Calculated properties

BaSrZr2O6 (Pmm2), +1.5% biaxial strain in the (001) plane, other dimensions held | r2SCAN meta-GGA (remark: doubtful) | hole mass (harmonic mean over directions): 1.421 m_e
trigonal LaYO$_{3}$ (P3m1), +0.75% uniaxial strain along [0001] | SCAN | hole mass (harmonic mean over directions): 1.196 m_e | energy relative to the unstrained cell: 0.184 meV/atom | uniaxial stress, positive in tension: 0.812 GPa